First-principles data

## interstitial hydrogen near the 4H-SiC(11-20)/SiO2 interface, amorphous SiO2 layer, 4.3 Å away from interface 1, bonded to 1 oxygen when the charge is +1 and to 1 silicon when it is -1
HISS results
remark: one site in one model; not converged with the cell's size; the same calculation in HSE06 missed its lab check
transition level above valence band of 4H-SiC (+1/-1): 2.79 eV

## monoclinic ZrO2 [P21/c], Hf on Zr's site next to Hf on Zr's site, charge 0, atom: Hf with 7 O at 2.04 to 2.25 Å, part of the defect
PBEsol ΔSCF on r²SCAN geometries results
remark: such values missed their lab check, which had only other elements; the frozen core may make Hf's shifts 10 to 20% too large
core-level Hf 4f binding-energy shift (relative to Hf on Zr's site at charge 0): 0.00 eV